First-principles data

SnGeTi₂O₈ (Pmmm) | PW91 (remark: doubtful: it includes the strain energy of another functional's geometry) | ΔHf: -2.3 eV atom⁻¹
MoSiC₂ (P4̄m2) | DFT (PBEsol) | D(E) averaged from about 0.4 eV below to about 0.4 eV above EF: 0.632 states/eV per atom | isotropic shear modulus μ (Hill approximation): 65.62 GPa | E_VRH: 178.8 GPa | C11: 337.0 GPa | C12: 113.6 GPa | C13: 178.0 GPa
InGa₃Te₂S₂ (P3m1) | PBE+D3(BJ) | a: 3.924 Å | c: 16.14 Å
NbMo (P2/m), (100) surface, 9.3 Å film | DFT (PBE) | electron work function: 3.7 eV
(110) D1a MoNi₄ surface, slab thickness = 8.1 Å | WC (remark: doubtful: it includes the strain energy of another functional's geometry) | surface formation energy: 2.8 J m-2
(010) Sc₃InN₄ surface (C2/m), slab thickness = 4.9 Å | DFT (PBE) | avg. NN distance rNN: 2.193 Å | vertical distance between the film's topmost and bottommost nuclei: 3.407 Å | shortest nearest-neighbor distance: 2.095 Å
(112̄0) hexagonal InN surface, slab thickness = 3.5 Å | HSE06 hybrid DFT | ionization energy: 6.1 eV
B6P (R-3m), neutral P vacancy, 28-atom cell | DFT (PBE) | calculated largest eigenvalue gap in the neighborhood of the Fermi level: 0.366 eV | calculated occupied-unoccupied gap: 0.045 eV [measured: undoped B6P (R-3m): band gap = 3.3 eV (300 K, indirect)]